Simulation summary

In4Sb3As (space group P-43m), (100) surface; r²SCAN+rVV10; surface formation energy 0.7 J/m²
In6S7 (space group P2_1/m), (103) face; r²SCAN+rVV10; surface formation energy 0.5 J/m²
Lu5Pb3 (space group P6_3/mcm), (10-10) face; r2SCAN meta-GGA; surface formation energy 1.1 J/m²
Ni3AlO6 (space group R3), (10-14) surface; r2SCAN meta-GGA; surface formation energy 1.6 J/m²
Er4Ni3Si (space group Pmm2), (001) face, no spin; r2SCAN meta-GGA; surface formation energy 1.0 J/m²
Hf7N8 (space group P-1), (212) face; r2SCAN meta-GGA; surface formation energy 1.6 J/m²
Fe8Co2Ga (space group C2/m), (40-3) face; r2SCAN meta-GGA; surface formation energy 2.4 J/m²
Sr6Nb2O11 (space group P1), (11-1) face; r2SCAN meta-GGA; surface formation energy 1.1 J/m²
zinc blende InP (space group F-43m), (331) face; r²SCAN+rVV10 (remark: may be polar); surface formation energy 1.1 J/m² [measured: InP (F-43m): surface energy = 0.86 J/m² ((110) face, fracture surface energy)]
TiVB4 (space group P6/mmm), (11-24) face; r2SCAN meta-GGA; surface formation energy 2.9 J/m²
Li2ZnSnTe4 (space group I-42m), (213) face; r²SCAN+rVV10; surface formation energy 0.5 J/m²
AgAlSiTe4 (space group I-4), (100) surface; r2SCAN meta-GGA; surface formation energy 0.5 J/m²